{"compound": "β-NiGa", "method": "MACE-MPA-0 (machine-learned potential)", "remark": "without LO-TO splitting", "highest zone-center phonon [cm-1]": 194}